With a search for surface states (r2SCAN+rVV10), we obtain for In4SeS5 (space group Pmmn) (remark: may differ on a face or cut of like energy; a learned potential puts a cut that couldn't be used 0.05 J/m² lower; the crystal distorts in a learned potential) a calculated band gap narrowing due to unoccupied surface states of 0.00 eV, a calculated in-gap extent of occupied surface states above the bulk VBM of 0.00 eV and a calculated part of the energy gap Eg taken up by surface states of 0.00 eV.
With a search for surface states (r2SCAN), we obtain for delafossite CuScO2 (space group R-3m) a calculated band gap narrowing due to unoccupied surface states of 0.00 eV, a calculated in-gap extent of occupied surface states above the bulk VBM of 0.09 eV and a calculated part of the energy gap Eg taken up by surface states of 0.09 eV.